Simulation summary

| Formula | Space group | Case | Functional | Remark | Result |
|---|---|---|---|---|---|
| MgTiIrGa | F-43m | - | r2SCAN + spin-orbit coupling | The undoped crystal's own electrons and holes change the coefficient by 10 μV/K or more up to 10¹⁸ per cm³ at 900 K, and the second set's often at heavier doping and lower temperature too. Those values hang on the gap, and on giving electrons and holes the same relaxation time. HSE06 gives these bands a gap of 1.49 eV | undoped Seebeck coefficient (600 K) 382 μV/K; undoped Seebeck coefficient (900 K) 292 μV/K |
| MgO | R-3m | absolute temperature 300 K | r2SCAN | - | median free path (heat carriers) 13 nm; median speed (heat carriers) 4.9 km/s; median lifetime (heat carriers) 2.6 ps |
| tetragonal Nd2MoO6 | I41/acd | absolute temperature 600 K | r2SCAN | - | median free path (heat carriers) 2.1 nm; median speed (heat carriers) 2.6 km/s; median lifetime (heat carriers) 1.3 ps |
| gamma-Pb3V2O8 | - | - | r2SCAN | has imaginary modes | most imaginary phonon frequency -87 cm-1; highest phonon frequency 931 cm-1; highest longitudinal phonon frequency at gamma 931 cm-1 |
| Mn2As | P4/nmm | - | r2SCAN | - | rms displacement at 298 K (Mn, c) 0.088 Å; rms displacement at 298 K (Mn, perpendicular to c) 0.104 Å; rms displacement at 298 K (As, c) 0.077 Å; rms displacement at 298 K (As, perpendicular to c) 0.088 Å |
| Cd3BeTe4 | P-43m | - | r2SCAN and r2SCAN+rVV10 | signs depend on the cell's orientation | electrons' part of the Pockels coefficient (r41) -3.10 pm/V |
| SrSbF7 | P-1 | - | HSE06 | - | electronic permittivity 2.04; refractive index 1.43; birefringence 0.011; reflectance below the gap 0.031; electronic polarisability 8.22 Å³ per formula unit |
| Mn3PtO8 | R-3m | absolute temperature 600 K | r2SCAN+U+rVV10 | - | lattice thermal conductivity 25 W/(m K); isotopically pure lattice thermal conductivity 25 W/(m K); lattice thermal conductivity in 100 nm grains 15 W/(m K); lattice thermal diffusivity 7.2 mm²/s; isochoric heat capacity 3.46 MJ/(m³ K); heat capacity weighted anharmonic linewidth percent of frequency 0.84 |
| beta-Zn2V2O7 | C2/m | positive charge carriers (holes) | HSE06 + spin-orbit coupling | - | Seebeck coefficient at 900 K (doping 1e+18 per cm³) 793 μV/K; Seebeck coefficient at 900 K (doping 1e+19 per cm³) 595 μV/K; Seebeck coefficient at 900 K (doping 1e+20 per cm³) 397 μV/K; Seebeck coefficient at 900 K (doping 1e+21 per cm³) 204 μV/K |
| Ca3AlN3 | P21/c | absolute temperature 300 K | r2SCAN | - | lattice thermal conductivity (a) 3.4 W/(m K); lattice thermal conductivity (b) 3.1 W/(m K); lattice thermal conductivity (c) 3.4 W/(m K) |
| BaCr4S7 | P21/c | absolute temperature 300 K | r2SCAN | - | lattice thermal conductivity 1.5 W/(m K); isotopically pure lattice thermal conductivity 1.5 W/(m K); lattice thermal conductivity in 100 nm grains 1.3 W/(m K); lattice thermal diffusivity 0.78 mm²/s; isochoric heat capacity 1.92 MJ/(m³ K); heat capacity weighted anharmonic linewidth percent of frequency 2.3 |
| Na5Tm4Si4O16F | I-4 | - | r2SCAN | - | static dielectric constant 11.3 |